crystal; symmetry; case; functional; remark; result
MgCu2V2O8; C2/m; F substituting for O (next to 2 Cu and 1 V), 1 in 16; HSE03; not the ground state; "total spin moment per cell 3 μB; highest spin moment of any atom 0.738 μB"
MgNiP2O7; C2, no. 5; As_O center (site 1 of 4), 1 in 21; PBEsol+SOC; -; "total spin moment per cell 6.99 μB; highest spin moment of any atom 1.637 μB; maximum absolute local orbital moment 0.176 μB"
spinel ZnGa2O4; Fd-3m, no. 227; Ti_Zn center, 12.5% Ti; DFT-r2SCAN; doubtful: the moment doesn't fit the electron count, so bands are partly filled on this k-mesh; "total spin moment per cell 1.484 μB; highest spin moment of any atom 1.101 μB"
rhombohedral BaTiO3; -; Na_Ba center, 1 in 9; DFT-r2SCAN; doubtful; total spin moment per cell 1 μB
In2GaPAs2; Pm, no. 6; Sn_As center (site 4 of 4), 1 in 8; vdW-DF2; doubtful: the moment doesn't fit the electron count, so bands are partly filled on this k-mesh; "total spin moment per cell 0.554 μB; highest spin moment of any atom 0.114 μB"
Y2Fe3Al; R-3m, no. 166; Fe_Al^{0} center, 24-atom cell; DFT (LDA); doubtful; total spin moment per cell 20.45 μB
CuSiO3; Pmma; Sc substituting for Cu, 8.33% Sc; rVV10; not the ground state; "total spin moment per cell 10 μB; highest spin moment of any atom 0.637 μB"
TlAu3O6; C2/m; Pb substituting for Au (site 2 of 2), 1 in 9; BLYP; -; "total spin moment per cell 0.997 μB; highest spin moment of any atom 0.176 μB"
Mn2GeBr6; C2/m, no. 12; Fe_Mn center, 1 in 8; rVV10; doubtful: it relaxed to a cell whose proportions differ from the given one's by over 8%; "total spin moment per cell 39 μB; highest spin moment of any atom 4.516 μB"
BaSr2AlO4F; I4/mcm, no. 140; Zn_Al center, 1 in 4; DFT-r2SCAN; -; "total spin moment per cell 1 μB; highest spin moment of any atom 0.199 μB"
Ca2Al2O5; Ima2, no. 46; Nb_Ca center, 1 in 8; DFT-PBEsol; -; total spin moment per cell 3 μB
zinc-blende HgSe; -; Co_Hg center, 3.7% Co; DFT-r2SCAN; doubtful: the moment doesn't fit the electron count, so bands are partly filled on this k-mesh; "total spin moment per cell 2.75 μB; highest spin moment of any atom 2.407 μB"
Cu3Au-type CrPt3; -; Ru_Cr center, 1 in 8; HSE12s; doubtful; total spin moment per cell 36.43 μB
Ca2LaRuO6; Pc; Sr substituting for Ca (6-fold site), 1 in 8; TM; not the ground state; "total spin moment per cell 12 μB; highest spin moment of any atom 1.995 μB"
layered LiRhO2; -; Rh_Li^{0} center, 28-atom cell; DFT-PBEsol; -; "total spin moment per cell 2 μB; highest spin moment of any atom 1.036 μB"
Cs2BaSn2Te4; C2/m, no. 12; Sn_Te^{0} center (7-fold site), 27-atom cell; r2SCAN+D3(BJ)-ATM; -; "total spin moment per cell 2 μB; highest spin moment of any atom 0.647 μB"
Al7P6As; Imm2, no. 44; Mg_Al center (site 1 of 4), 1 in 14; r2SCAN+D3(BJ)-ATM; doubtful: the moment doesn't fit the electron count, so bands are partly filled on this k-mesh; "total spin moment per cell 0.630 μB; highest spin moment of any atom 0.096 μB"
Sc4Al3N7; Cm, no. 8; v_Al^{0} center (site 3 of 3), 42-atom cell; r2SCAN+rVV10; doubtful: the moment doesn't fit the electron count, so bands are partly filled on this k-mesh; "total spin moment per cell 1.518 μB; highest spin moment of any atom 0.378 μB"
AgNCO; R-3; Co substituting for Ag, 8.33% Co; BEEF-vdW; -; "total spin moment per cell 2 μB; highest spin moment of any atom 1.895 μB"
In5Ga2AlN8; P3m1, no. 156; v_Ga^{0} center (site 2 of 2), 48-atom cell; r2SCAN+D3(BJ); -; "total spin moment per cell 3 μB; highest spin moment of any atom 0.625 μB"
GaAl6As7; R3, no. 146; v_As^{0} center (site 2 of 3), 56-atom cell; TASK; -; "total spin moment per cell 1 μB; highest spin moment of any atom 0.229 μB"
PdCl2; -; neutral Pd-on-Cl antisite in a sheet, 36-atom cell; DFT-PBEsol; -; "total spin moment per cell 1 μB; highest spin moment of any atom 0.301 μB"
Ge7Si; Pm, no. 6; v_Si^{0} center, 32-atom cell; DFT-PBEsol; doubtful; "total spin moment per cell 0.146 μB; highest spin moment of any atom 0.018 μB"
ScSnF5; C2/c, no. 15; Sc_i^{0} center, 28-atom cell; DFT (LDA); -; "total spin moment per cell 1 μB; highest spin moment of any atom 0.203 μB"